First-principles data

## Be4Te3Se (P-4m2)
r2SCAN+rVV10 results
lattice thermal conductivity in its best direction at 300 K by the Boltzmann equation in r2SCAN: 46.95 W/(m K)

## Ba6ThO8 (Fm-3m, no. 225)
r2SCAN meta-GGA results
lattice thermal conductivity in its best direction at 300 K by the Boltzmann equation in r2SCAN: 1.60 W/(m K)

## Mg3ZnS4 (Pmn2_1, no. 31), temperature: 300
r2SCAN+rVV10 results
lattice thermal conductivity in its best direction at 300 K by the Boltzmann equation in r2SCAN: 14.33 W/(m K)
mean lattice thermal conductivity with one isotope of each element at 300 K by the Boltzmann equation in r2SCAN: 14.05 W/(m K)
share of the heat-carrying phonons' scattering that is by four-phonon collisions at 300 K by the Boltzmann equation in r2SCAN: 10.3 %
free path beyond which half of the heat is carried at 300 K by the Boltzmann equation in r2SCAN: 89.8 nm
lattice thermal conductivity along a at 300 K by the Boltzmann equation in r2SCAN: 13.97 W/(m K)
lattice thermal conductivity along b at 300 K by the Boltzmann equation in r2SCAN: 12.00 W/(m K)

## Cu2Al2Se3S (C2, no. 5)
r2SCAN meta-GGA results
lattice thermal conductivity in its best direction at 300 K by the Boltzmann equation in r2SCAN: 6.01 W/(m K)

## SrAs2O6 (P-31m)
r2SCAN meta-GGA results
lattice thermal conductivity in its best direction at 300 K by the Boltzmann equation in r2SCAN: 16.30 W/(m K)

## Ga6As (R-3m), temperature: 300
r2SCAN meta-GGA results
remark: without scattering by electrons; metallic, and in good metals electrons carry most of the heat; the lattice part leaves out scattering by electrons, so may be too high
lattice thermal conductivity in its best direction at 300 K by the Boltzmann equation in r2SCAN: 3.13 W/(m K)
mean lattice thermal conductivity with one isotope of each element at 300 K by the Boltzmann equation in r2SCAN: 2.79 W/(m K)
lattice thermal conductivity along a at 300 K by the Boltzmann equation in r2SCAN: 3.13 W/(m K)
lattice thermal conductivity along b at 300 K by the Boltzmann equation in r2SCAN: 3.13 W/(m K)
lattice thermal conductivity along c at 300 K by the Boltzmann equation in r2SCAN: 2.11 W/(m K)

## Cu2MgSiS4 (I-42m, no. 121)
r2SCAN meta-GGA results
lattice thermal conductivity in its best direction at 300 K by the Boltzmann equation in r2SCAN: 6.32 W/(m K)

## Zn2PI (I-42d, no. 122)
r2SCAN meta-GGA results
lattice thermal conductivity in its best direction at 300 K by the Boltzmann equation in r2SCAN: 1.12 W/(m K)
rise in the lattice thermal conductivity in r2SCAN at 300 K with one isotope of each element: 0.73 %

## CaMgZnAs2 (P3m1, no. 156), temperature: 300
r2SCAN+rVV10 results
lattice thermal conductivity in its best direction at 300 K by the Boltzmann equation in r2SCAN: 5.34 W/(m K)
mean lattice thermal conductivity with one isotope of each element at 300 K by the Boltzmann equation in r2SCAN: 4.91 W/(m K)
share of the heat-carrying phonons' scattering that is by four-phonon collisions at 300 K by the Boltzmann equation in r2SCAN: 9.2 %
free path beyond which half of the heat is carried at 300 K by the Boltzmann equation in r2SCAN: 22.3 nm
lattice thermal conductivity along a at 300 K by the Boltzmann equation in r2SCAN: 5.34 W/(m K)
lattice thermal conductivity along b at 300 K by the Boltzmann equation in r2SCAN: 5.34 W/(m K)

## CaSc2Te4 (C2/m), temperature: 300
r2SCAN meta-GGA results
lattice thermal conductivity in its best direction at 300 K by the Boltzmann equation in r2SCAN: 4.08 W/(m K)
mean lattice thermal conductivity with one isotope of each element at 300 K by the Boltzmann equation in r2SCAN: 3.04 W/(m K)
share of the heat-carrying phonons' scattering that is by four-phonon collisions at 300 K by the Boltzmann equation in r2SCAN: 5.1 %
free path beyond which half of the heat is carried at 300 K by the Boltzmann equation in r2SCAN: 31.4 nm
lattice thermal conductivity along a at 300 K by the Boltzmann equation in r2SCAN: 2.07 W/(m K)
lattice thermal conductivity along b at 300 K by the Boltzmann equation in r2SCAN: 4.08 W/(m K)

## Sr2SCl2 (P-3m1, no. 164)
r2SCAN+rVV10 results
lattice thermal conductivity in its best direction at 300 K by the Boltzmann equation in r2SCAN: 1.46 W/(m K)

## GaGe2As (I-42d)
r2SCAN+rVV10 results
lattice thermal conductivity in its best direction at 300 K by the Boltzmann equation in r2SCAN: 28.05 W/(m K)

## In3GaP4 (I-42m), temperature: 300
r2SCAN meta-GGA results
lattice thermal conductivity in its best direction at 300 K by the Boltzmann equation in r2SCAN: 43.00 W/(m K)
mean lattice thermal conductivity with one isotope of each element at 300 K by the Boltzmann equation in r2SCAN: 42.81 W/(m K)
share of the heat-carrying phonons' scattering that is by four-phonon collisions at 300 K by the Boltzmann equation in r2SCAN: 21.2 %
free path beyond which half of the heat is carried at 300 K by the Boltzmann equation in r2SCAN: 497.8 nm
lattice thermal conductivity along a at 300 K by the Boltzmann equation in r2SCAN: 43.00 W/(m K)
lattice thermal conductivity along b at 300 K by the Boltzmann equation in r2SCAN: 43.00 W/(m K)

## SrZn2As2 (P-3m1, no. 164)
r2SCAN meta-GGA results
lattice thermal conductivity in its best direction at 300 K by the Boltzmann equation in r2SCAN: 5.87 W/(m K)

## ZnBe3Te4 (I-42m, no. 121), temperature: 300
r2SCAN meta-GGA results
lattice thermal conductivity in its best direction at 300 K by the Boltzmann equation in r2SCAN: 22.32 W/(m K)
mean lattice thermal conductivity with one isotope of each element at 300 K by the Boltzmann equation in r2SCAN: 24.21 W/(m K)
share of the heat-carrying phonons' scattering that is by four-phonon collisions at 300 K by the Boltzmann equation in r2SCAN: 7.0 %
free path beyond which half of the heat is carried at 300 K by the Boltzmann equation in r2SCAN: 151.7 nm
lattice thermal conductivity along a at 300 K by the Boltzmann equation in r2SCAN: 22.32 W/(m K)
lattice thermal conductivity along b at 300 K by the Boltzmann equation in r2SCAN: 22.32 W/(m K)

## CdAsP (Pna21), temperature: 300
r2SCAN meta-GGA results
lattice thermal conductivity in its best direction at 300 K by the Boltzmann equation in r2SCAN: 6.52 W/(m K)
mean lattice thermal conductivity with one isotope of each element at 300 K by the Boltzmann equation in r2SCAN: 6.22 W/(m K)
share of the heat-carrying phonons' scattering that is by four-phonon collisions at 300 K by the Boltzmann equation in r2SCAN: 9.2 %
free path beyond which half of the heat is carried at 300 K by the Boltzmann equation in r2SCAN: 271.8 nm
lattice thermal conductivity along a at 300 K by the Boltzmann equation in r2SCAN: 6.49 W/(m K)
lattice thermal conductivity along b at 300 K by the Boltzmann equation in r2SCAN: 5.44 W/(m K)

## rutile germanium(IV) oxide
r2SCAN meta-GGA results
lattice thermal conductivity in its best direction at 300 K by the Boltzmann equation in r2SCAN: 62.27 W/(m K)

## MgHgSi2P4 (I-4, no. 82)
r2SCAN meta-GGA results
lattice thermal conductivity in its best direction at 300 K by the Boltzmann equation in r2SCAN: 7.28 W/(m K)
rise in the lattice thermal conductivity in r2SCAN at 300 K with one isotope of each element: 1.3 %

## CdIn2GeN4 (I-42m, no. 121)
r2SCAN+rVV10 results
lattice thermal conductivity in its best direction at 300 K by the Boltzmann equation in r2SCAN: 38.10 W/(m K)

## CuMgInTe3 (Cc, no. 9), temperature: 300, grain: 20
r2SCAN meta-GGA results
lattice thermal conductivity in its best direction at 300 K by the Boltzmann equation in r2SCAN: 5.81 W/(m K)
mean lattice thermal conductivity with one isotope of each element at 300 K by the Boltzmann equation in r2SCAN: 5.52 W/(m K)
share of the heat-carrying phonons' scattering that is by four-phonon collisions at 300 K by the Boltzmann equation in r2SCAN: 16.7 %
free path beyond which half of the heat is carried at 300 K by the Boltzmann equation in r2SCAN: 123.0 nm
lattice thermal conductivity along a at 300 K by the Boltzmann equation in r2SCAN: 5.61 W/(m K)
lattice thermal conductivity along b at 300 K by the Boltzmann equation in r2SCAN: 4.90 W/(m K)

## MgPt3O6 (Cmmm, no. 65)
r2SCAN meta-GGA results
lattice thermal conductivity in its best direction at 300 K by the Boltzmann equation in r2SCAN: 38.53 W/(m K)

## SrSb4O11 (P6_322, no. 182), temperature: 300
r2SCAN meta-GGA results
lattice thermal conductivity in its best direction at 300 K by the Boltzmann equation in r2SCAN: 11.04 W/(m K)
mean lattice thermal conductivity with one isotope of each element at 300 K by the Boltzmann equation in r2SCAN: 8.29 W/(m K)
share of the heat-carrying phonons' scattering that is by four-phonon collisions at 300 K by the Boltzmann equation in r2SCAN: 4.4 %
free path beyond which half of the heat is carried at 300 K by the Boltzmann equation in r2SCAN: 100.1 nm
lattice thermal conductivity along a at 300 K by the Boltzmann equation in r2SCAN: 6.82 W/(m K)
lattice thermal conductivity along b at 300 K by the Boltzmann equation in r2SCAN: 6.82 W/(m K)

## GaGeO3 (P-31m, no. 162)
r2SCAN meta-GGA results
lattice thermal conductivity in its best direction at 300 K by the Boltzmann equation in r2SCAN: 29.98 W/(m K)

## Mg3Se2S (Cc, no. 9)
r2SCAN+rVV10 results
lattice thermal conductivity in its best direction at 300 K by the Boltzmann equation in r2SCAN: 13.39 W/(m K)
rise in the lattice thermal conductivity in r2SCAN with dispersion forces at 300 K with one isotope of each element: 4.7 %

## 2H-WSe2 (P63/mmc)
r2SCAN+rVV10 results
lattice thermal conductivity in its best direction at 300 K by the Boltzmann equation in r2SCAN: 57.50 W/(m K)

## CsNaTiO3 (Cmcm, no. 63)
r2SCAN+rVV10 results
lattice thermal conductivity in its best direction at 300 K by the Boltzmann equation in r2SCAN: 8.33 W/(m K)

## TlCu2Se3 (C2/m, no. 12), temperature: 300, grain: 20
r2SCAN meta-GGA results
lattice thermal conductivity in its best direction at 300 K by the Boltzmann equation in r2SCAN: 0.70 W/(m K)
mean lattice thermal conductivity with one isotope of each element at 300 K by the Boltzmann equation in r2SCAN: 0.54 W/(m K)
share of the heat-carrying phonons' scattering that is by four-phonon collisions at 300 K by the Boltzmann equation in r2SCAN: 24.7 %
free path beyond which half of the heat is carried at 300 K by the Boltzmann equation in r2SCAN: 8.6 nm
lattice thermal conductivity along a at 300 K by the Boltzmann equation in r2SCAN: 0.62 W/(m K)
lattice thermal conductivity along b at 300 K by the Boltzmann equation in r2SCAN: 0.70 W/(m K)

## Ba3SrMg4F16 (Cm, no. 8)
r2SCAN meta-GGA results
lattice thermal conductivity in its best direction at 300 K by the Boltzmann equation in r2SCAN: 1.34 W/(m K)

## MgZnO2 (P3m1, no. 156)
r2SCAN meta-GGA results
lattice thermal conductivity in its best direction at 300 K by the Boltzmann equation in r2SCAN: 51.36 W/(m K)

## 15R-zinc monosulfide (R3m, no. 160)
r2SCAN+rVV10 results
lattice thermal conductivity in its best direction at 300 K by the Boltzmann equation in r2SCAN: 34.82 W/(m K)

## CaZrGeO5 (P-1, no. 2)
r2SCAN meta-GGA results
lattice thermal conductivity in its best direction at 300 K by the Boltzmann equation in r2SCAN: 3.17 W/(m K)

## ReTeSe (F-43m, no. 216)
r2SCAN+rVV10 results
lattice thermal conductivity in its best direction at 300 K by the Boltzmann equation in r2SCAN: 10.71 W/(m K)